formula; case; theory; remark; Pt 4f7/2 core-level binding energy (CLBE, Fermi-level reference, aligned to one measured peak) [eV]; XPS chemical shift of Pt 4f7/2 from the substrate component [eV]
clean Pt(111); "surface Pt atom (bonded to 9 Pt, and to O of the adsorbate; 0.1 Å above the adsorbate-free surface's top heavy atom; one of 3 alike) beside the adsorbed product of the step OH* → O* + H* (earlier: OH is adsorbed alone), areal coverage of 0.94 per square nanometer"; RPBE ΔSCF on r²SCAN+rVV10 geometries; "the program warned about the relaxation's electronic state; the product may have lower forms"; 71.20; 0.14